r2SCAN+rVV10 gives PH3 adsorbed on Cl-terminated Si(100)-(2×1), one Cl per surface dimer atom (1.18 nm² surface unit cell) a shortest distance from the molecule's P to the surface's Cl of 3.60 Å.